Compound; Space group; Method; Remark; Result
Rb3Na2PuF9; P-3m1; r2SCAN+U; -; "minimum plutonium–fluorine bond distance d_min 2.16 Å; minimum sodium–fluorine bond distance d_min 2.20 Å; minimum rubidium–fluorine bond distance d_min 2.69 Å"
NiCo2Fe; Cmme; DFT-r2SCAN; -; "lightness (L*) 83; CIE 1976 a* coordinate 0.00; b* value 4; C*ab 4"
Pt6TiY; P4/mmm; DFT-r2SCAN; metallic, and in good metals electrons carry most of the heat; "κe (Wiedemann–Franz, 300 K) 44 W/m·K; B/G ratio 2.37; compressional wave velocity 4.48 km/s; transverse acoustic velocity 2.33 km/s; average sound velocity 2.60 km/s; Debye temp. 307 K; minimum lattice contribution to the thermal conductivity 0.80 W/m·K"
AuLaAs; P3m1; DFT-r2SCAN; -; "Vzz at the La nucleus 5.72 ×10²¹ V/m²; asymmetry parameter of the electric field gradient at La 0.00; magnitude of e²qQ/h at the La site 28.5 MHz; La NQR frequency ν_NQR (highest line) 6.10 MHz; Vzz at the As nucleus -10.6 ×10²¹ V/m²; asymmetry parameter of the electric field gradient at As 0.00"
beta-titanium hydrogen phosphate; -; r2SCAN+rVV10; -; "average QTAIM charge of Ti 2.48 e; average QTAIM charge of H 0.66 e; average QTAIM charge of P 3.90 e; average QTAIM charge of O -1.45 e"
MgBiRbTe3; P21/m; DFT-HSE06; -; calculated electronic band gap 1.9 eV
Fe5Ba7Ge2O20; R-3m; DFT-HSE06; -; calculated energy gap for one spin direction 2.75 eV
NbTi4Hf; P21/m; DFT-r2SCAN; -; "Hf 5d PDOS at EF (states/eV/Hf atom) 1.02; Ti 3d PDOS at EF (states/eV/Ti atom) 1.07; Nb 4d PDOS at EF (states/eV/Nb atom) 0.93"